Calculations on the band of the Si-O stretch of OH bonded to Si (the lower in wavenumber of 2 such; 2 modes per cell) at the reacting site after the step O-Ru(C5H5)(CO)2* + H2O → O-Ru(OH)(CO)2* + CpH (earlier: RuCpEt(CO)2 binds at O-H and loses Et as C2H6) on (101) surface of α-cristobalite SiO2 with 4.9 Q³ silanols/nm² (1.6 nm² cell) with rev-vdW-DF2 (remark: the product may have lower forms) yield an average length of the bonds undergoing the stretching vibration of 1.639 Å.